DFT results

We ran DFT-r2SCAN on Mn<sub>3</sub>Al<sub>10</sub> intermetallic (P6<sub>3</sub>/mmc) and found that its root-mean-square displacement of Mn along one axis at 0 K is 0.039 Å and its root-mean-square displacement of Al along one axis at 0 K is 0.053 Å. We ran PBEsol with spin–orbit coupling on the tungsten nickel boride W<sub>2</sub>NiB<sub>2</sub> (Immm) and found that its free-carrier plasma frequency is 2.4 eV, its rms Fermi velocity is 0.29 ×10⁶ m/s, its ω<sub>log</sub> is 26 meV, its Allen–Dynes root-mean-square phonon frequency ω<sub>2</sub> is 37 meV, its Eliashberg function moment 2∫ω α²F(ω) dω is 310 meV² and its λ-weighted median phonon energy is 21 meV. When the thallium aluminum selenide TlAlSe<sub>2</sub> (I4/mcm) is calculated with r²SCAN with spin–orbit coupling (remark: The undoped crystal's own electrons and holes change the coefficient by 10 μV/K or more up to 10¹⁸ per cm³ at 600 K and up to 10¹⁹ at 900 K, and the second set's often at heavier doping and lower temperature too. Those values hang on the gap, and on giving electrons and holes the same relaxation time. r2SCAN usually makes a gap too narrow. HSE06 gives these bands a gap of 0.79 eV), the thermoelectric power of the undoped crystal parallel to the a axis at 600 K is 115 μV K⁻¹, the thermoelectric power of the undoped crystal parallel to the a axis at 900 K is 88 μV K⁻¹, the intrinsic Seebeck coefficient along the c axis at 600 K is -589 μV K⁻¹ and the intrinsic Seebeck coefficient along the c axis at 900 K is -437 μV K⁻¹. When Ga<sub>3</sub>Ca<sub>3</sub>SbSi<sub>2</sub>O<sub>14</sub> (P321) is calculated with DFT-r2SCAN (remark: signs depend on the cell's orientation), the piezo coefficient d11 is -4.5 pC/N and the piezo coefficient d14 is 33.6 pC/N. When electrons as charge carriers in cadmium zinc oxide Cd<sub>3</sub>ZnO<sub>4</sub> (Pmn2<sub>1</sub>) is calculated with r²SCAN with spin–orbit coupling (remark: The undoped crystal's own electrons and holes change the coefficient by 10 μV/K or more up to 10¹⁸ per cm³ at 600 K and up to 10¹⁹ at 900 K, and the second set's often at heavier doping and lower temperature too. Those values hang on the gap, and on giving electrons and holes the same relaxation time. r2SCAN usually makes a gap too narrow. HSE06 gives these bands a gap of 1.29 eV), the thermoelectric power (TEP) at 900 K with doping of 1e+18 per cubic centimetre is -141 μV K⁻¹, the thermoelectric power (TEP) at 900 K with doping of 1e+19 per cubic centimetre is -142 μV K⁻¹ and the thermoelectric power (TEP) at 900 K with doping of 1e+20 per cubic centimetre is -74 μV K⁻¹. When barium erbium copper oxide (Ba₂ErCu₃O₆) (P4/mmm, tetragonal) is calculated with DFT-r2SCAN (remark: may be too low, without LO-TO splitting), the maximum phonon frequency is 641 cm^-1. When electrons as charge carriers in cristobalite-like germanium diselenide (I-42d) is calculated with r²SCAN with spin–orbit coupling, the thermoelectric power (TEP) at 300 K with doping of 1e+18 per cubic centimetre is -502 μV K⁻¹, the thermoelectric power (TEP) at 300 K with doping of 1e+19 per cubic centimetre is -305 μV K⁻¹, the thermoelectric power (TEP) at 300 K with doping of 1e+20 per cubic centimetre is -128 μV K⁻¹ and the thermoelectric power (TEP) at 300 K with doping of 1e+21 per cubic centimetre is -40 μV K⁻¹. We ran DFT-r2SCAN on BiMgO<sub>5</sub>P (P2<sub>1</sub>/c) (300 K) and found that its a-axis phonon thermal conductivity κ<sub>ph</sub> is 2.8 W/(m K), its κ<sub>ph</sub> ∥ b is 2.5 W/(m K) and its κ<sub>L</sub> along c is 2.8 W/(m K). When the hafnium tin oxide Hf<sub>3</sub>SnO<sub>8</sub> (P2) is calculated with DFT-r2SCAN, the Fröhlich polaron binding energy E<sub>p</sub> (hole) is 393 meV and the electron Fröhlich polaron binding energy is 196 meV. We ran r²SCAN with spin–orbit coupling on hole-type charge carriers in neodymium metaborate (C2/c) and found that its thermoelectric power (TEP) at 900 K with doping of 1e+18 per cubic centimetre is 798 μV K⁻¹, its thermoelectric power (TEP) at 900 K with doping of 1e+19 per cubic centimetre is 599 μV K⁻¹, its thermoelectric power (TEP) at 900 K with doping of 1e+20 per cubic centimetre is 401 μV K⁻¹ and its thermoelectric power (TEP) at 900 K with doping of 1e+21 per cubic centimetre is 206 μV K⁻¹. When α-hafnium oxide phosphate (300 K) is calculated with DFT-r2SCAN, the median speed of the phonons responsible for heat conduction along the hardest heat-flow direction is 1.6 km s⁻¹ and the median relaxation time of heat-carrying phonons along the lowest-κ direction is 19 ps. When rhombohedral potassium iodate is calculated with DFT-r2SCAN, the band center of the strongest IR absorption is 709 cm^-1, the intensity of the strongest IR band is 1819 km/mol, the IR intensity summed over all modes is 2572 km/mol and the frequency of the highest polar LO mode is 807 cm^-1.